Computed values

1. beta-SiC, Ag dopant on a Si site (Ag_{Si}), 3C polytype, charge 0, spin 3/2, about Td symmetry, nucleus: Si with 4 C at 1.88 to 1.89 Å, 6.18 Å from the atom with the most spin, mean of 12 alike: HSE06 (remark: the isotropic part lacks core polarization) isotropic part of the ²⁹Si hyperfine tensor -0.65 MHz, ²⁹Si dipolar hyperfine coupling T (A∥ = a_iso + 2T) -0.34 MHz